Relaxed structures from a DFT study of the reaction H(g) + F* → HF(g) (abstraction by a radical) at a surface C atom on otherwise H-covered diamond(111)

They can include metastable forms and reference structures, such as a clean host or a free molecule. Learned potentials proposed many of the starting structures, and made any amorphous part.

A slab (C96FH31), relaxed in r2SCAN+rVV10 with the first 48 atoms held:
128
Lattice="10.0618 0 0 -5.0309 8.7138 0 0 0 20" pbc="T T F"
H 1.258 0.726 6
H 3.773 0.726 6
H 6.289 0.726 6
H 8.804 0.726 6
H 0 2.905 6
H 2.515 2.905 6
H 5.031 2.905 6
H 7.546 2.905 6
H -1.258 5.083 6
H 1.258 5.083 6
H 3.773 5.083 6
H 6.289 5.083 6
H -2.515 7.261 6
H 0 7.261 6
H 2.515 7.261 6
H 5.031 7.261 6
C 1.258 0.726 7.08
C 3.773 0.726 7.08
C 6.289 0.726 7.08
C 8.804 0.726 7.08
C 0 2.905 7.08
C 2.515 2.905 7.08
C 5.031 2.905 7.08
C 7.546 2.905 7.08
C -1.258 5.083 7.08
C 1.258 5.083 7.08
C 3.773 5.083 7.08
C 6.289 5.083 7.08
C -2.515 7.261 7.08
C 0 7.261 7.08
C 2.515 7.261 7.08
C 5.031 7.261 7.08
C 0 0 7.593
C 2.515 0 7.593
C 5.031 0 7.593
C 7.546 0 7.593
C -1.258 2.179 7.593
C 1.258 2.179 7.593
C 3.773 2.179 7.593
C 6.289 2.179 7.593
C -2.515 4.357 7.593
C 0 4.357 7.593
C 2.515 4.357 7.593
C 5.031 4.357 7.593
C -3.773 6.535 7.593
C -1.258 6.535 7.593
C 1.258 6.535 7.593
C 3.773 6.535 7.593
C 0 0 9.134
C 2.515 -0.001 9.134
C 5.031 0 9.133
C 7.546 0 9.134
C -1.258 2.178 9.134
C 1.257 2.178 9.133
C 3.774 2.178 9.133
C 6.289 2.179 9.134
C -2.516 4.357 9.134
C 0 4.357 9.134
C 2.515 4.358 9.133
C 5.031 4.357 9.134
C -3.773 6.535 9.134
C -1.258 6.536 9.134
C 1.258 6.535 9.134
C 3.773 6.535 9.134
C -0.001 1.452 9.647
C 2.515 1.453 9.645
C 5.031 1.452 9.647
C 7.546 1.452 9.647
C -1.258 3.631 9.647
C 1.259 3.63 9.645
C 3.772 3.63 9.645
C 6.289 3.631 9.647
C -2.516 5.809 9.647
C 0 5.81 9.647
C 2.515 5.81 9.647
C 5.031 5.809 9.647
C -3.774 7.987 9.647
C -1.258 7.988 9.647
C 1.258 7.988 9.646
C 3.773 7.988 9.646
C 2.516 1.448 11.195
C -0.001 1.452 11.193
C 5.032 1.452 11.194
C 7.546 1.452 11.194
C -1.257 3.631 11.194
C 1.255 3.633 11.195
C 3.776 3.633 11.195
C 6.288 3.631 11.194
C -2.515 5.809 11.194
C 0 5.809 11.194
C 2.515 5.81 11.193
C 5.031 5.809 11.194
C -3.773 7.988 11.194
C -1.258 7.988 11.194
C 1.258 7.988 11.194
C 3.773 7.988 11.194
C 1.255 0.725 11.685
C 3.776 0.725 11.685
C 6.289 0.726 11.681
C 8.804 0.726 11.681
C -0.002 2.902 11.685
C 2.516 2.905 11.659
C 5.033 2.902 11.685
C 7.546 2.905 11.681
C -1.258 5.083 11.681
C 1.259 5.086 11.685
C 3.772 5.086 11.685
C 6.289 5.083 11.681
C -2.515 7.261 11.681
C 0 7.261 11.681
C 2.515 7.262 11.681
C 5.031 7.261 11.681
H 1.255 0.724 12.785
H 3.776 0.724 12.785
H 6.288 0.727 12.785
H 8.806 0.727 12.785
H -0.002 2.903 12.785
H 5.033 2.903 12.785
H 7.546 2.905 12.785
H -1.257 5.082 12.785
H 1.258 5.087 12.785
H 3.773 5.087 12.785
H 6.288 5.083 12.785
H -2.515 7.262 12.785
H 0 7.261 12.785
H 2.515 7.262 12.785
H 5.031 7.261 12.785
F 2.516 2.905 13.083

A slab (C96FH31), relaxed in r2SCAN+rVV10 with the first 48 atoms held:
128
Lattice="10.0618 0 0 -5.0309 8.7138 0 0 0 22.5" pbc="T T F"
H 1.258 0.726 6
H 3.773 0.726 6
H 6.289 0.726 6
H 8.804 0.726 6
H 0 2.905 6
H 2.515 2.905 6
H 5.031 2.905 6
H 7.546 2.905 6
H -1.258 5.083 6
H 1.258 5.083 6
H 3.773 5.083 6
H 6.289 5.083 6
H -2.515 7.261 6
H 0 7.261 6
H 2.515 7.261 6
H 5.031 7.261 6
C 1.258 0.726 7.08
C 3.773 0.726 7.08
C 6.289 0.726 7.08
C 8.804 0.726 7.08
C 0 2.905 7.08
C 2.515 2.905 7.08
C 5.031 2.905 7.08
C 7.546 2.905 7.08
C -1.258 5.083 7.08
C 1.258 5.083 7.08
C 3.773 5.083 7.08
C 6.289 5.083 7.08
C -2.515 7.261 7.08
C 0 7.261 7.08
C 2.515 7.261 7.08
C 5.031 7.261 7.08
C 0 0 7.593
C 2.515 0 7.593
C 5.031 0 7.593
C 7.546 0 7.593
C -1.258 2.179 7.593
C 1.258 2.179 7.593
C 3.773 2.179 7.593
C 6.289 2.179 7.593
C -2.515 4.357 7.593
C 0 4.357 7.593
C 2.515 4.357 7.593
C 5.031 4.357 7.593
C -3.773 6.535 7.593
C -1.258 6.535 7.593
C 1.258 6.535 7.593
C 3.773 6.535 7.593
C 0 0 9.134
C 2.515 -0.001 9.134
C 5.031 0 9.133
C 7.546 0 9.134
C -1.258 2.178 9.134
C 1.257 2.178 9.133
C 3.774 2.178 9.133
C 6.289 2.179 9.134
C -2.516 4.357 9.134
C 0 4.357 9.134
C 2.515 4.358 9.133
C 5.031 4.357 9.134
C -3.773 6.535 9.134
C -1.258 6.536 9.134
C 1.258 6.535 9.134
C 3.773 6.535 9.134
C -0.001 1.452 9.647
C 2.515 1.453 9.645
C 5.031 1.452 9.647
C 7.546 1.452 9.647
C -1.258 3.631 9.647
C 1.259 3.63 9.645
C 3.772 3.63 9.645
C 6.289 3.631 9.647
C -2.516 5.809 9.647
C 0 5.81 9.647
C 2.515 5.81 9.647
C 5.031 5.809 9.647
C -3.774 7.987 9.647
C -1.258 7.988 9.647
C 1.258 7.988 9.646
C 3.773 7.988 9.646
C 2.516 1.448 11.195
C -0.001 1.452 11.193
C 5.032 1.452 11.194
C 7.546 1.452 11.194
C -1.257 3.631 11.194
C 1.255 3.633 11.195
C 3.776 3.633 11.195
C 6.288 3.631 11.194
C -2.515 5.809 11.194
C 0 5.809 11.194
C 2.515 5.81 11.193
C 5.031 5.809 11.194
C -3.773 7.988 11.194
C -1.258 7.988 11.194
C 1.258 7.988 11.194
C 3.773 7.988 11.194
C 1.255 0.725 11.685
C 3.776 0.725 11.685
C 6.289 0.726 11.681
C 8.804 0.726 11.681
C -0.002 2.902 11.685
C 2.516 2.905 11.659
C 5.033 2.902 11.685
C 7.546 2.905 11.681
C -1.258 5.083 11.681
C 1.259 5.086 11.685
C 3.772 5.086 11.685
C 6.289 5.083 11.681
C -2.515 7.261 11.681
C 0 7.261 11.681
C 2.515 7.262 11.681
C 5.031 7.261 11.681
H 1.255 0.724 12.785
H 3.776 0.724 12.785
H 6.288 0.727 12.785
H 8.806 0.727 12.785
H -0.002 2.903 12.785
H 5.033 2.903 12.785
H 7.546 2.905 12.785
H -1.257 5.082 12.785
H 1.258 5.087 12.785
H 3.773 5.087 12.785
H 6.288 5.083 12.785
H -2.515 7.262 12.785
H 0 7.261 12.785
H 2.515 7.262 12.785
H 5.031 7.261 12.785
F 2.516 2.905 13.083
